First-principles data

[DFT-r2SCAN] PdIrO₄ (space group P2/m): volume dependence of the magnetic moment, ∂ln m/∂ln V = 3.36, bulk modulus of elasticity = 195 GPa
[DFT-r2SCAN] Mn2Co2IrPtAl2 (space group P-4m2): volume dependence of the magnetic moment, ∂ln m/∂ln V = 0.60, bulk modulus of elasticity = 191 GPa
[DFT-r2SCAN] MnPd₅In₂ (space group Fmmm): volume dependence of the magnetic moment, ∂ln m/∂ln V = 0.22, bulk modulus of elasticity = 144 GPa
[DFT-r2SCAN] MnIr₄Ga₃ (space group Pmmm): volume dependence of the magnetic moment, ∂ln m/∂ln V = 0.42, bulk modulus of elasticity = 239 GPa
[DFT-r2SCAN] Sr₂Co₂Ge₂C (space group C2/m): volume dependence of the magnetic moment, ∂ln m/∂ln V = 3.05, bulk modulus of elasticity = 59.9 GPa
[DFT-r2SCAN] CoRh2IrAl4 (space group R-3m): volume dependence of the magnetic moment, ∂ln m/∂ln V = 2.44, bulk modulus of elasticity = 204 GPa
[DFT-r2SCAN] CoRh4Al5 (space group P4/mmm): volume dependence of the magnetic moment, ∂ln m/∂ln V = 3.00, bulk modulus of elasticity = 207 GPa
[DFT-r2SCAN] Mg₂CoSn (space group P6₃/mmc): volume dependence of the magnetic moment, ∂ln m/∂ln V = 5.57, bulk modulus of elasticity = 69.5 GPa